Calculated properties

Calculations on the 237Np Mössbauer spectrum of Np2ScK3Te6 in C2/m with r2SCAN+rVV10 yield a Np isomer shift relative to NpAl2 of 24 mm/s.